Simulation summary

Compound & Space group & Theory & Bulk modulus B0 [GPa] \\
\hline
Sc2In2S & R-3m & r2SCAN & 68 \\
CsAgAlF6 & Pnma & r2SCAN & 46 \\